formula	symmetry	case	functional	remark	result
Ba4N2HBr	R-3m	+0.75% biaxial strain in the (0001) plane	PET-OMat-S (machine-learned potential)	-	strain energy 0.651 meV atom⁻¹; mean biaxial stress (tension positive) 0.513 GPa
In1 S1 Sb1 Se2	P3m1	+1.5% shear strain between [11-20] and [1-100]	r²SCAN+D3(BJ)	-	strain energy 0.369 meV atom⁻¹; τ 0.305 GPa
ordered CdSe₀.₆Te₀.₄	Imm2	-1.6% biaxial strain in the (010) plane	bond-order (force field)	-	strain energy 3.388 meV atom⁻¹; mean biaxial stress (tension positive) -1.142 GPa
ordered GaSe₀.₇₅S₁.₂₅	P1	+1.2% biaxial strain in the (001) plane	PET-OMat-S (machine-learned potential)	-	strain energy 1.792 meV atom⁻¹; mean biaxial stress (tension positive) 0.391 GPa
zinc aluminate spinel	-	-1% biaxial strain in the (110) plane	PET-MAD-S 1.6 (machine-learned potential)	-	strain energy 2.395 meV atom⁻¹; mean biaxial stress (tension positive) -4.126 GPa
Al1 As4 Ga2 In1	Pmm2	-1.6% biaxial strain in the (001) plane	DFT (r2SCAN)	-	strain energy 4.372 meV atom⁻¹; mean biaxial stress (tension positive) -1.851 GPa
Pb3 S4 Se2 Sn3	P3m1	+2% uniaxial strain along [0001], other dimensions held	LAK	doubtful: it relaxed to a cell whose proportions differ from the given one's by over 8%	strain energy 0.806 meV atom⁻¹; tension-positive uniaxial stress 0.460 GPa
Au3Cu	Pm-3m	+3.6% shear strain between [110] and [001]	PET-OMat-S (machine-learned potential)	-	strain energy 2.189 meV atom⁻¹; τ 1.206 GPa
CsBrF2	Pnnm	+1% biaxial strain in the (010) plane	WC	-	strain energy 0.403 meV atom⁻¹; mean biaxial stress (tension positive) 0.224 GPa
In5P4Sb	Imm2	-3.6% biaxial strain in the (100) plane	GFN1-xTB (tight binding)	-	strain energy 21.25 meV atom⁻¹; mean biaxial stress (tension positive) -3.317 GPa
Cu2 Ni1 Sc3	Cmmm	+3% biaxial strain in the (001) plane	PET-OMat-S (machine-learned potential)	-	strain energy 11.02 meV atom⁻¹; mean biaxial stress (tension positive) 3.679 GPa
C4 Cd1 Hg1 N4 S4	I-4	-3% uniaxial strain along [100]	DFT-LDA	-	strain energy 1.246 meV atom⁻¹; tension-positive uniaxial stress -0.730 GPa